r²SCAN on HSE06 geometries predicts that a Ta$_{\mathrm{i}}$ center in Si (spin-1/2 defect with charge 0 in a roughly C_3v configuration) (remark: sensitive to the k-mesh) has a net spin on all the Si atoms of 0.69 electrons and a net spin on all the Ta atoms of 0.31 electrons.